First-principles data

1. MnPd5Zn4 (P4/mmm, #123): r²SCAN magnetic moment 0.0 μ_B/atom